According to DFT (r2SCAN), HfWGe₂Si₂ in #5 has an average Hf-site bond length (14 nearest neighbors) of 2.950 Å.